First-principles data

| formula | system | functional | remark | mean energy of the lowest majority-spin V d level in the conduction band (above the valence band edge) [eV] | bottom of the lowest majority-spin V d level in the conduction band (above the valence band edge) [eV] | top of the lowest majority-spin V d level in the conduction band (above the valence band edge) [eV] | filling of the lowest majority-spin V d level in the conduction band [%] | share on V of the lowest majority-spin V d level in the conduction band [%] |
|---|---|---|---|---|---|---|---|---|
| InGaZnO4 (R3m) with V on 11.1% of the Zn sites (1.4×10²¹ cm⁻³) | crystal with Ga and Zn in separate layers, periodic array of neutral dopants, at the undoped r2SCAN lattice, no spin-orbit coupling | TASK on r2SCAN geometries | not checked against measurements | 4.15 | 4.10 | 4.17 | 0.0 | 73 |